Computed values

Q: What does r2SCAN+rVV10 give for HfO2 in the monoclinic P21/c structure, La content 6.25% of cation sites, oxygen-vacancy content 1.56% compensating and 1.56% uncompensated, per oxygen site (0 GPa, Hf30La2O62 quasirandom supercell, single configuration) (remark: not checked against measurements)?
A: The energy relative to the polar orthorhombic Pca2_1 phase is -17.8 meV per formula unit.